Simulation summary

We ran DFT-HSE06 on Hg2MgO3 [Cmc2_1, No. 36] and found that its computed band gap is 0.9 eV.

Experiment gives Ga0.5In0.5As (alloy) a band gap of 0.8 eV (polycrystal, 100 K, direct, n = 5e16 to 2.5e18 cm-3, photoconductivity). We ran DFT-r2SCAN on the (11-20) surface plane of InGaAs2 [R-3m, No. 166] (film 7.7 angstroms in thickness) and found that its computed band gap is 0.0 eV.

We ran DFT-HSE06 on CaNiO3 [I4/mcm] and found that its computed band gap is 0.0 eV.

We ran DFT-r2SCAN on a slab model of the (100) surface of Nb2Au (thickness ≈ 8 Å, Zr substituted for the outermost Nb) and found that its computed band gap is 0.0 eV.

When Ba5S4Te [I4/m] is calculated with DFT-HSE06, the computed band gap is 2.7 eV.

We ran r²SCAN+D3(BJ) on Be4Si4SbNAs6 [P1, No. 1] and found that its computed band gap is 0.2 eV.

We ran DFT-HSE06 on a slab model of the (100) surface of InSnBi (thickness ≈ 9 Å, Au substituted for the outermost In) and found that its computed band gap is 0.0 eV.

When the (100) surface plane of Ni2ZrGe2 [P4/nmm, No. 129] (film 3.8 angstroms in thickness) is calculated with DFT-HSE06, the computed band gap is 0.0 eV.

When Hf2RhAu3 [P4mm, No. 99] is calculated with DFT-HSE06, the computed band gap is 0.0 eV.

When the (110) surface plane of IrRhZnSn [F-43m, No. 216] (film 6.6 angstroms in thickness) is calculated with DFT-HSE06, the computed band gap is 0.0 eV.

When the (101) surface of CoPt5Cu4 [P4/mmm] (10.8 Å film) is calculated with DFT-HSE06, the computed band gap is 0.0 eV.

When the (10-10) surface plane of Nb2RuAl3 [P6_3/mmc, No. 194] (film 8.9 angstroms in thickness) is calculated with MGGAC, the computed band gap is 0.0 eV.

When LaGaTeSe [Pm, No. 6] is calculated with DD-r²SCANH, the computed band gap is 1.9 eV.

When LiFeAl2O6 [C2/m, No. 12] is calculated with DFT-HSE06 (remark: not the ground state), the computed band gap is 2.7 eV.

We ran DFT-PBEsol on the (10-11) surface plane of Sr4S3 [R-3m, No. 166] (film 10.9 angstroms in thickness) and found that its computed band gap is 0.0 eV.

When Ti5RhSb2 [I4/mcm] is calculated with DFT-HSE06, the computed band gap is 0.0 eV.